Calculated properties

compound	case	method	remark	result
amorphous indium hafnium zinc oxide (In:Hf:Zn = 3:1:2 in atomic ratio) with interstitial hydrogen	145-atom sample no. 5	HSE06 (relaxed in HSE06) + transition-state theory with r2SCAN prefactors	a learned potential made the glass; the activation energy is too high, to judge by measurements on In-Ga-Zn oxides	log10 D (cm²/s) at 100 °C, E_F at the CBM, with trapping in charge state -1 -18.3; log10 D (cm²/s) at 200 °C, E_F at the CBM, with trapping in charge state -1 -14.8; log10 D (cm²/s) at 300 °C, E_F at the CBM, with trapping in charge state -1 -12.6; log10 D (cm²/s) at 400 °C, E_F at the CBM, with trapping in charge state -1 -11.0
interstitial H in amorphous In2O3 (in cells of 150 atoms)	150-atom sample no. 3	HSE06 (relaxed in HSE06) + transition-state theory with r2SCAN prefactors	a learned potential made the glass; the activation energy is too high, to judge by measurements on In-Ga-Zn oxides	log10 of the defect diffusivity in cm²/s, charge +1, 100 °C -17.5; log10 of the defect diffusivity in cm²/s, charge +1, 200 °C -14.2; log10 of the defect diffusivity in cm²/s, charge +1, 300 °C -12.2; log10 of the defect diffusivity in cm²/s, charge +1, 400 °C -10.7